Crystal, System, Functional, Remark, "Trap energy E_T − E_V for the +3/+1 transition, with respect to the a-InGaZn4O7 valence band [eV]"
interstitial-type In defect near the boundary of non-crystalline HfO2 on non-crystalline InGaZn4O7, "6.0 Å into the amorphous HfO2 from interface 1, bonded to 6 O at charge +3, bonded to 1 Hf + 3 O at charge +1", r2SCAN meta-GGA, one site in one model; one charge is only metastable; the same calculation in HSE06 missed its lab check, 2.79